With PBEsol on HSE06 geometries, we obtain for an O vacancy with added 2 H (charge +4; 1.1 Å into the amorphous Al2O3 from the interface; nearest its centre are O at 1.2 Å, Al at 1.5 Å and H at 1.8 Å) in a stack of a-Al2O3 on a-InGa3Zn2O8 (remark: atoms' shifts narrowly missed their lab check; one small model of the interface; includes a wider rearrangement of the stack; atoms move off their sites; the passivant doesn't stay bonded at the defect) an initial-state contribution to the defect-induced Zn 2p binding-energy shift of an atom 2.8 Å from the defect's center of 1.24 eV, a defect-induced O 1s core-level binding energy shift (initial-state approximation, single atom at 3.4 Å from the defect centre, lower-valued of 2 groups there) of 0.79 eV, a defect-induced chemical shift of the oxygen 1s binding energy (initial state, one atom, higher-valued of 2 environments at 3.4 Å from the defect centre) of 2.63 eV, an initial-state contribution to the defect-induced Al 2p binding-energy shift of an atom 3.4 Å from the defect's center of 0.59 eV, an initial-state contribution to the defect-induced O 1s binding-energy shift of an atom 3.5 Å from the defect's center of 0.75 eV and an initial-state contribution to the defect-induced Al 2p binding-energy shift of an atom 3.5 Å from the defect's center of 0.29 eV.

With PBEsol on HSE06 geometries, we obtain for interstitial H (charge +1; 5.0 Å into the amorphous InGaZnO4 from the interface; nearest its centre are H at 0.0 Å, O at 1.0 Å and O at 2.0 Å) in a stack of SiO2 on InGaZnO4 (both amorphous, model 2) (remark: atoms' shifts narrowly missed their lab check; one small model of the interface; includes a wider rearrangement of the stack) an initial-state contribution to the defect-induced Zn 2p binding-energy shift of an atom 2.8 Å from the defect's center of 0.18 eV, an initial-state contribution to the defect-induced In 3d binding-energy shift of an atom 2.9 Å from the defect's center of 0.09 eV, an initial-state contribution to the defect-induced Zn 2p binding-energy shift of an atom 2.9 Å from the defect's center of 0.02 eV, an initial-state contribution to the defect-induced In 3d binding-energy shift of an atom 3.0 Å from the defect's center of 0.18 eV, an initial-state ΔBE(O 1s) due to the defect (avg. of 2 atoms, 3.0 Å from defect center) of 0.11 eV and an initial-state contribution to the defect-induced O 1s binding-energy shift of an atom 3.1 Å from the defect's center of 0.08 eV.